DFT results

With ωB97M(2) with measured sublimation enthalpies, we obtain for the reaction 1/2 Co2(CO)8(g) + 2 O2(g) → Co(s) + 4 CO2(g) (remark: the same calculation in ωB97M-V missed its lab check) an enthalpy of reaction at 298 K of -7.41 eV.
With ωB97M-V with measured sublimation enthalpies, we obtain for the reaction NiCp2(g) → Ni(s) + 5 C2H2(g) (remark: this method missed its lab check) an enthalpy of reaction at 298 K of 8.74 eV.